Th<sub>2</sub>Hf<sub>2</sub>P<sub>2</sub>O<sub>5</sub> in I4/mmm / r2SCAN / shear modulus μ: 63 GPa / E-modulus: 167 GPa
Ca<sub>2</sub>Co<sub>11</sub>O<sub>22</sub> in P-1 / r2SCAN+U / shear modulus μ: 45 GPa / E-modulus: 108 GPa
Nb<sub>5</sub>MoNiCuB<sub>6</sub> in Cm / r2SCAN / shear modulus μ: 194 GPa / E-modulus: 469 GPa
KZnGa<sub>3</sub>P<sub>4</sub> in P3m1 / r2SCAN / shear modulus μ: 39 GPa / E-modulus: 97 GPa
NaCoAs in P4/nmm / r2SCAN / shear modulus μ: 31 GPa / E-modulus: 76 GPa
HgNi<sub>3</sub>O<sub>2</sub>(TeO<sub>3</sub>)<sub>2</sub> in R-3m / r2SCAN+U / shear modulus μ: 38 GPa / E-modulus: 100 GPa
BaCu<sub>2</sub>O<sub>4</sub> in P4/mnc / r2SCAN+U / shear modulus μ: 25 GPa / E-modulus: 67 GPa
NaCa<sub>3</sub>Mn<sub>4</sub>Sn<sub>4</sub> in P4mm / r2SCAN / shear modulus μ: 26 GPa / E-modulus: 65 GPa
Mg<sub>2</sub>InH in P4/nmm / r2SCAN / shear modulus μ: 19 GPa / E-modulus: 50 GPa
α-titanium carbosilicide / r2SCAN / shear modulus μ: 149 GPa / E-modulus: 356 GPa; vs observed: shear modulus = 144 GPa (polycrystal, 298 K, resonant ultrasound spectroscopy), Young's modulus = 320 GPa (approximate value)
Ag<sub>2</sub>BeGeTe<sub>4</sub> in I-4 / r2SCAN+rVV10 / shear modulus μ: 19 GPa / E-modulus: 51 GPa
Sr3UO6 in P21/c / r2SCAN / shear modulus μ: 45 GPa / E-modulus: 118 GPa
LiPd<sub>2</sub>Ga in I4/mmm / r2SCAN / shear modulus μ: 55 GPa / E-modulus: 145 GPa
La<sub>2</sub>Cu<sub>3</sub>Al<sub>5</sub> in P4mm / r2SCAN / shear modulus μ: 53 GPa / E-modulus: 133 GPa
Hf<sub>8</sub>Ti<sub>3</sub>Ta<sub>5</sub>Al<sub>12</sub> in P6mm / r2SCAN / shear modulus μ: 105 GPa / E-modulus: 253 GPa
MgInN<sub>2</sub> in I-42d / r2SCAN+rVV10 / shear modulus μ: 12 GPa / E-modulus: 36 GPa